Within r²SCAN+U (U by linear response), monoclinic chromous fluoride (CrF2) [P21/c, monoclinic] (element: Cr) is found to have a r2SCAN+U band gap (on-site term only, from r2SCAN linear response) of 3.96 eV. Within r²SCAN+U (U by linear response), orthorhombic Mn2OCl2 [Fddd, orthorhombic] (element: Mn) is found to have a r2SCAN+U band gap (on-site term only, from r2SCAN linear response) of 3.51 eV.